Simulation summary

compound & case & method & remark & transition level above valence band of GaN (+1/-1) [eV] \\
\hline
interstitial H near the interface of Si3N4 on the polar faces of GaN & 1.8 Å into the amorphous Si3N4 from interface 2, the N face, (000-1), of GaN against Si3N4, bonded to 1 N at charge +1, bonded to 1 Si at charge -1 & HISS & one site in one model; its depth differs with its charge; the same calculation in HSE06 missed its lab check & 3.90 \\